We ran r2SCAN on SrZn2Ti2O7 (Imm2, no. 44) and found that its a-axis hole effective mass is 1.8 m_e and its hole effective mass along the b axis is 24 m_e.
When Rb5IO6 (C2/m, no. 12) is calculated with r2SCAN, the effective mass of holes at an angle of 5° to [101] is 5.4 m_e, the effective mass of holes at an angle of 8° to [10−1] is 11 m_e and the hole effective mass along the b axis is 23 m_e.
We ran r2SCAN on Tl2Pt(CN)4 (P21/c, no. 14) and found that its hole effective mass along the b axis is 1.6 m_e, its a-axis hole effective mass is 4.0 m_e and its hole effective mass perpendicular to the ab plane is 7.0 m_e.
When LaAsO3 (R-3m, no. 166) is calculated with r²SCAN+rVV10, the basal-plane hole effective mass is 5.9 m_e and the mh* along c is 4.6 m_e.